DFT-PBEsol predicts that Na<sub>Ca</sub> in Ba<sub>2</sub>CaTaO<sub>6</sub> (C2/m, monoclinic) (1-in-4 replacement) has a DOS near E<sub>F</sub> (about ±0.4 eV) of 0.947 states/eV per atom.
DFT-PBEsol gives a neutral Ti vacancy (site 5 of 5) in ZrTi7C4 (Pm) (36-atom cell) a DOS near E<sub>F</sub> (about ±0.4 eV) of 0.650 states/eV per atom.
DFT-r2SCAN gives a (110) film of HfPt2Au (about 12 Å thick, with Pd for the outermost Au) a DOS near E<sub>F</sub> (about ±0.2 eV) of 0.305 states/eV per atom.
DFT-HSE06 gives Ba<sub>2</sub>Zn<sub>2</sub>Al (C2/m, monoclinic) a computed band-gap energy of 0.00 eV.
r²SCAN+rVV10 predicts that Sr<sub>2</sub>CdO<sub>3</sub> (P-3m1, trigonal) has a formation enthalpy of -2.45 eV atom⁻¹.
DFT-r2SCAN predicts that Zn8S5Se3 (R3m) has a cell length a of 3.882 Å and a unit-cell parameter c of 76.26 Å.
PBEsol+DMFT predicts that Li<sub>Ca</sub> in CaV<sub>2</sub>O<sub>5</sub> (P2<sub>1</sub>/m, monoclinic) (1-in-4 replacement) has a largest persistent d-electron local moment in the paramagnet of 0.990 μ_B and a maximum equal-time d-shell moment of 1.584 μ_B.
SevenNet-0 (machine-learned potential) gives Sc<sub>3</sub>Co<sub>2</sub>Pd(110) (P4/mmm, tetragonal) (8.9 Å thick layer) a surface energy of 1.21 J/m2.
WC gives a (001)-oriented slab of VW (film thickness ~9 Å, {110}-oriented with respect to the parent cubic axes) a DOS near E<sub>F</sub> (about ±0.2 eV) of 0.907 states/eV per atom.
DFT-HSE06 predicts that CoNi<sub>2</sub>Zn(11-20) (R-3m, rhombohedral) (5.0 Å thick layer) (remark: doubtful: the run may have ended in a false, metastable or unconverged electronic or spin state) has a net magnetization of 0.89 μB/atom.
r²SCAN+SOC gives Al substituting for Hf in AlB2-type HfB2 (P6/mmm) (25% Al) a DOS near E<sub>F</sub> (about ±0.4 eV) of 0.109 states/eV per atom.
DFT-r2SCAN predicts that Pd substituting for Au (site 4 of 4) in Ca3Au8Si3 (P-1) (1 in 16) has a DOS near E<sub>F</sub> (about ±0.4 eV) of 0.349 states/eV per atom.